Calculated properties

ZnIr2Sn2 (P-3m1) was studied in PET-MAD-S 1.6 (machine-learned potential), where its volume equals 18.0 A^3/atom. Within SCAN+rVV10, Nb substituting for Si in A15 Mo3Si (Pm-3n) (25% Nb) is found to have a DOS near EF (about ±0.4 eV) of 0.520 states/eV per atom. La3InGe (Fmmm, no. 69) was studied in MACE-MPA-0 (machine-learned potential), where its volume equals 29.8 A^3/atom. A (110) film of Ru4CuAl5 (about 9 Å thick ({310} on the underlying cubic axes), with Ir for the outermost Ru) was studied in HSE06, where its work function Φ equals 4.50 eV.